Simulation summary

## CH3CHCH2 adsorbed on Ru(0001)
r2SCAN+rVV10//rev-vdW-DF2 results
remark: the same calculation in rev-vdW-DF2 missed its lab check on binding energies
harmonic free energy of adsorption at 10 Pa and 200 °C: -0.48 eV
harmonic free energy of adsorption at 10 Pa and 300 °C: -0.21 eV
harmonic free energy of adsorption at 10 Pa and 400 °C: 0.05 eV

## Ti5Si3(0001) slab, Si/Ti-terminated, with adsorbed atomic I
r2SCAN+rVV10//rev-vdW-DF2 results
remark: the same calculation in rev-vdW-DF2 missed its lab check on binding energies; run without spin, with rev-vdW-DF2's change with spin added; the program warned about an electronic state
harmonic free energy of adsorption at 10 Pa and 200 °C: -3.18 eV
harmonic free energy of adsorption at 10 Pa and 300 °C: -2.97 eV
harmonic free energy of adsorption at 10 Pa and 400 °C: -2.76 eV

## CH3CHCH2 adsorbate on Ir(111)
optB88-vdW//rev-vdW-DF2 results
remark: the same calculation in rev-vdW-DF2 missed its lab check on binding energies
harmonic free energy of adsorption at 10 Pa and 200 °C: -0.01 eV
harmonic free energy of adsorption at 10 Pa and 300 °C: 0.26 eV
harmonic free energy of adsorption at 10 Pa and 400 °C: 0.53 eV

## WO3 adsorbate on W(110)
rev-vdW-DF2 results
remark: this method missed its lab check on binding energies
harmonic free energy of adsorption at 10 Pa and 200 °C: -4.67 eV
harmonic free energy of adsorption at 10 Pa and 300 °C: -4.40 eV
harmonic free energy of adsorption at 10 Pa and 400 °C: -4.13 eV

## SiI3OC(CH3)(CHC(CH3)(O))/CoSi(100) (Co/Si termination)
optB88-vdW//rev-vdW-DF2 results
remark: the same calculation in rev-vdW-DF2 missed its lab check on binding energies; a lower, chelated state may have been missed
harmonic free energy of adsorption at 10 Pa and 200 °C: -1.25 eV
harmonic free energy of adsorption at 10 Pa and 300 °C: -0.92 eV
harmonic free energy of adsorption at 10 Pa and 400 °C: -0.59 eV

## HI adsorbed on Ni(111)
rev-vdW-DF2 results
remark: this method missed its lab check on binding energies; some starts fell apart, so it may be short-lived
harmonic free energy of adsorption at 10 Pa and 200 °C: 0.45 eV
harmonic free energy of adsorption at 10 Pa and 300 °C: 0.67 eV
harmonic free energy of adsorption at 10 Pa and 400 °C: 0.88 eV

## Ru(chd)(CO)3 adsorbed on Al-terminated RuAl(100), chd: 1,3-cyclohexadiene
rev-vdW-DF2 results
remark: this method missed its lab check on binding energies; an adsorbed state has a lower form, perhaps behind a barrier
harmonic free energy of adsorption at 10 Pa and 200 °C: 0.27 eV
harmonic free energy of adsorption at 10 Pa and 300 °C: 0.59 eV
harmonic free energy of adsorption at 10 Pa and 400 °C: 0.90 eV

## CH2NH on Al/Ir-terminated IrAl(110)
optB88-vdW//rev-vdW-DF2 results
remark: the same calculation in rev-vdW-DF2 missed its lab check on binding energies
harmonic free energy of adsorption at 10 Pa and 200 °C: -0.21 eV
harmonic free energy of adsorption at 10 Pa and 300 °C: 0.07 eV
harmonic free energy of adsorption at 10 Pa and 400 °C: 0.34 eV

## SiF3N(CH3)2 adsorbed on Ni/Si-terminated NiSi(111)
optB88-vdW//rev-vdW-DF2 results
remark: the same calculation in rev-vdW-DF2 missed its lab check on binding energies
harmonic free energy of adsorption at 10 Pa and 200 °C: 0.69 eV
harmonic free energy of adsorption at 10 Pa and 300 °C: 0.97 eV
harmonic free energy of adsorption at 10 Pa and 400 °C: 1.24 eV

## BH2F adsorbate on Rh(111)
optB88-vdW//rev-vdW-DF2 results
remark: the same calculation in rev-vdW-DF2 missed its lab check on binding energies; some starts fell apart, so it may be short-lived
harmonic free energy of adsorption at 10 Pa and 200 °C: 0.77 eV
harmonic free energy of adsorption at 10 Pa and 300 °C: 0.94 eV
harmonic free energy of adsorption at 10 Pa and 400 °C: 1.12 eV

## Al(iPr-amd)(C2H5)2 adsorbed on Al/Co-terminated CoAl(110), iPr-amd: N,N'-diisopropylacetamidinate
rev-vdW-DF2 results
remark: this method missed its lab check on binding energies; some starts fell apart, so it may be short-lived
harmonic free energy of adsorption at 10 Pa and 200 °C: 0.24 eV
harmonic free energy of adsorption at 10 Pa and 300 °C: 0.60 eV
harmonic free energy of adsorption at 10 Pa and 400 °C: 0.94 eV

## CoI2 adsorbate on Co(0001)
optB88-vdW//rev-vdW-DF2 results
remark: the same calculation in rev-vdW-DF2 missed its lab check on binding energies
harmonic free energy of adsorption at 10 Pa and 200 °C: -2.71 eV
harmonic free energy of adsorption at 10 Pa and 300 °C: -2.44 eV
harmonic free energy of adsorption at 10 Pa and 400 °C: -2.17 eV

## CH3F adsorbed on Mo(110)
r2SCAN+rVV10//rev-vdW-DF2 results
remark: the same calculation in rev-vdW-DF2 missed its lab check on binding energies
harmonic free energy of adsorption at 10 Pa and 200 °C: 0.59 eV
harmonic free energy of adsorption at 10 Pa and 300 °C: 0.79 eV
harmonic free energy of adsorption at 10 Pa and 400 °C: 0.99 eV

## I2 adsorbed on the Si-terminated (112) surface of tetragonal WSi2
optB88-vdW//rev-vdW-DF2 results
remark: the same calculation in rev-vdW-DF2 missed its lab check on binding energies; some starts fell apart, so it may be short-lived
harmonic free energy of adsorption at 10 Pa and 200 °C: -0.11 eV
harmonic free energy of adsorption at 10 Pa and 300 °C: 0.12 eV
harmonic free energy of adsorption at 10 Pa and 400 °C: 0.34 eV

## SiI3OC(CH3)(CHC(CH3)(O)) adsorbed on Si-terminated CoSi2(111)
optB88-vdW//rev-vdW-DF2 results
remark: the same calculation in rev-vdW-DF2 missed its lab check on binding energies; a lower, chelated state may have been missed
harmonic free energy of adsorption at 10 Pa and 200 °C: 0.14 eV
harmonic free energy of adsorption at 10 Pa and 300 °C: 0.47 eV
harmonic free energy of adsorption at 10 Pa and 400 °C: 0.80 eV

## Al(CH3CH(CH3)O)I2 on the Al-terminated Al3Ti(110) surface
r2SCAN+rVV10//rev-vdW-DF2 results
remark: the same calculation in rev-vdW-DF2 missed its lab check on binding energies
harmonic free energy of adsorption at 10 Pa and 200 °C: -1.57 eV
harmonic free energy of adsorption at 10 Pa and 300 °C: -1.27 eV
harmonic free energy of adsorption at 10 Pa and 400 °C: -0.97 eV

## adsorbed atomic F on Si-terminated TaSi2(10-12)
r2SCAN+rVV10//rev-vdW-DF2 results
remark: the same calculation in rev-vdW-DF2 missed its lab check on binding energies
harmonic free energy of adsorption at 10 Pa and 200 °C: -3.92 eV
harmonic free energy of adsorption at 10 Pa and 300 °C: -3.71 eV
harmonic free energy of adsorption at 10 Pa and 400 °C: -3.50 eV

## SiH3F adsorbate on Mo5Si3(110), Si-terminated
optB88-vdW//rev-vdW-DF2 results
remark: the same calculation in rev-vdW-DF2 missed its lab check on binding energies
harmonic free energy of adsorption at 10 Pa and 200 °C: 0.07 eV
harmonic free energy of adsorption at 10 Pa and 300 °C: 0.32 eV
harmonic free energy of adsorption at 10 Pa and 400 °C: 0.56 eV

## H2 adsorbate on Mo3Si(110), Si-terminated
rev-vdW-DF2 results
remark: this method missed its lab check on binding energies
harmonic free energy of adsorption at 10 Pa and 200 °C: 0.65 eV
harmonic free energy of adsorption at 10 Pa and 300 °C: 0.85 eV
harmonic free energy of adsorption at 10 Pa and 400 °C: 1.05 eV

## AlCl on Al/Ni-terminated NiAl(110)
RPBE//rev-vdW-DF2 results
remark: the same calculation in rev-vdW-DF2 missed its lab check on binding energies
harmonic free energy of adsorption at 10 Pa and 200 °C: -0.84 eV
harmonic free energy of adsorption at 10 Pa and 300 °C: -0.60 eV
harmonic free energy of adsorption at 10 Pa and 400 °C: -0.37 eV

## HI adsorbed on the N-terminated (10-11) surface of ε-TaN
optB88-vdW//rev-vdW-DF2 results
remark: the same calculation in rev-vdW-DF2 missed its lab check on binding energies; some starts fell apart, so it may be short-lived
harmonic free energy of adsorption at 10 Pa and 200 °C: -0.06 eV
harmonic free energy of adsorption at 10 Pa and 300 °C: 0.16 eV
harmonic free energy of adsorption at 10 Pa and 400 °C: 0.39 eV

## CH4 adsorbed on the Al-terminated θ-CuAl2(001) surface
rev-vdW-DF2 results
remark: this method missed its lab check on binding energies
harmonic free energy of adsorption at 10 Pa and 200 °C: 0.66 eV
harmonic free energy of adsorption at 10 Pa and 300 °C: 0.81 eV
harmonic free energy of adsorption at 10 Pa and 400 °C: 0.95 eV

## HN(CH3)2/RhSi(011) (MnP-type, Si-terminated, axes b < a < c)
r2SCAN+rVV10//rev-vdW-DF2 results
remark: the same calculation in rev-vdW-DF2 missed its lab check on binding energies
harmonic free energy of adsorption at 10 Pa and 200 °C: -0.48 eV
harmonic free energy of adsorption at 10 Pa and 300 °C: -0.23 eV
harmonic free energy of adsorption at 10 Pa and 400 °C: 0.02 eV

## cyclo-[C(CH2CH3)CH2CH2CH2CH] on Si-terminated NiSi2(111)
rev-vdW-DF2 results
remark: this method missed its lab check on binding energies
harmonic free energy of adsorption at 10 Pa and 200 °C: 0.34 eV
harmonic free energy of adsorption at 10 Pa and 300 °C: 0.64 eV
harmonic free energy of adsorption at 10 Pa and 400 °C: 0.93 eV

## CH3CHO adsorbate on Cu(111)
optB88-vdW//rev-vdW-DF2 results
remark: the same calculation in rev-vdW-DF2 missed its lab check on binding energies
harmonic free energy of adsorption at 10 Pa and 200 °C: 0.74 eV
harmonic free energy of adsorption at 10 Pa and 300 °C: 0.96 eV
harmonic free energy of adsorption at 10 Pa and 400 °C: 1.18 eV

## SiF3I on Ni-terminated δ-Ni2Si(100), indexed with b < a < c
rev-vdW-DF2 results
remark: this method missed its lab check on binding energies
harmonic free energy of adsorption at 10 Pa and 200 °C: 0.45 eV
harmonic free energy of adsorption at 10 Pa and 300 °C: 0.70 eV
harmonic free energy of adsorption at 10 Pa and 400 °C: 0.94 eV

## N2 adsorbed on Mo/N-terminated β-Mo2N(001)
rev-vdW-DF2 results
remark: this method missed its lab check on binding energies
harmonic free energy of adsorption at 10 Pa and 200 °C: -0.22 eV
harmonic free energy of adsorption at 10 Pa and 300 °C: 0.03 eV
harmonic free energy of adsorption at 10 Pa and 400 °C: 0.29 eV

## SiH3F adsorbate on (021)-oriented C49 TiSi2 terminated by its Si plane (lattice constants a < c < b)
rev-vdW-DF2 results
remark: this method missed its lab check on binding energies
harmonic free energy of adsorption at 10 Pa and 200 °C: 0.77 eV
harmonic free energy of adsorption at 10 Pa and 300 °C: 1.00 eV
harmonic free energy of adsorption at 10 Pa and 400 °C: 1.22 eV

## C2H4 on N/Ti-terminated TiN(100)
r2SCAN+rVV10//rev-vdW-DF2 results
remark: the same calculation in rev-vdW-DF2 missed its lab check on binding energies
harmonic free energy of adsorption at 10 Pa and 200 °C: 0.57 eV
harmonic free energy of adsorption at 10 Pa and 300 °C: 0.79 eV
harmonic free energy of adsorption at 10 Pa and 400 °C: 1.00 eV

## CO2 adsorbate on a Mo/Si-terminated (110) slab of tetragonal MoSi2
rev-vdW-DF2 results
remark: this method missed its lab check on binding energies
harmonic free energy of adsorption at 10 Pa and 200 °C: 0.25 eV
harmonic free energy of adsorption at 10 Pa and 300 °C: 0.51 eV
harmonic free energy of adsorption at 10 Pa and 400 °C: 0.76 eV

## TiI4 adsorbed on Al-terminated γ-TiAl(110)
r2SCAN+rVV10//rev-vdW-DF2 results
remark: the same calculation in rev-vdW-DF2 missed its lab check on binding energies; the energy of spin polarization is rev-vdW-DF2's; an adsorbed state has a lower form, perhaps behind a barrier; the slab's lower magnetic state isn't used
harmonic free energy of adsorption at 10 Pa and 200 °C: 0.36 eV
harmonic free energy of adsorption at 10 Pa and 300 °C: 0.62 eV
harmonic free energy of adsorption at 10 Pa and 400 °C: 0.87 eV

## HCl adsorbed on Al-terminated Al3Ta(110)
optB88-vdW//rev-vdW-DF2 results
remark: the same calculation in rev-vdW-DF2 missed its lab check on binding energies
harmonic free energy of adsorption at 10 Pa and 200 °C: 0.64 eV
harmonic free energy of adsorption at 10 Pa and 300 °C: 0.83 eV
harmonic free energy of adsorption at 10 Pa and 400 °C: 1.02 eV